Computed values

Mn2GaGe in I4mm, no. 107 | r2SCAN | principal component of the electric field gradient at the gallium site: -3.50 ×10²¹ V/m² | asymmetry parameter η of the Ga EFG tensor: 0.00 | magnitude of the Ga quadrupole coupling constant: 14.5 MHz | highest-frequency Ga NQR line: 7.23 MHz | principal component of the electric field gradient at the germanium site: -10.0 ×10²¹ V/m² | asymmetry parameter η of the Ge EFG tensor: 0.00
ZrTi2Sb3 in Pmc21, no. 26 | r2SCAN | formation enthalpy: -0.6 eV per atom
Sr2Pt4AuAs3 in P-4m2, no. 115 | r2SCAN | density of states at the Fermi level: 0.40 per eV per atom
La3ZnAl2 in P4/mmm, no. 123 | r2SCAN | orbital-resolved DOS at EF for La 5d (eV⁻¹ per La atom): 0.78 | orbital-resolved DOS at EF for La 4f (eV⁻¹ per La atom): 0.11 | orbital-resolved DOS at EF for Zn 3d (eV⁻¹ per Zn atom): 0.014 | orbital-resolved DOS at EF for Al 3p (eV⁻¹ per Al atom): 0.44
CuSnOS in P4/nmm | r2SCAN+rVV10 | unscreened Drude plasma frequency ħω_p: 3.23 eV | smallest principal value of unscreened ħω_p: 0.68 eV | lowest volume plasmon energy Ep: 10.57 eV | αs (opaque sample): 65 % | luminous transmittance of a 10 nm thick film: 84 % | width of the photon-energy range with hyperbolic dispersion: 0.40 eV
CsB5O6(OH)4·2H2O in C2/c | r2SCAN+rVV10 | K0: 26 GPa
ordered Sr0.75Ca0.25Pd2 in R3m, no. 160 | r2SCAN | density of states at the Fermi level: 0.38 per eV per atom
perovskite BaHfS3 | r2SCAN | distance to the convex hull: 0.0 meV atom⁻¹ | atomization energy per atom: 5.59 eV per atom | ρ: 5.59 g/cm3 | spin-orbit-corrected formation energy per atom: -2.137 eV per atom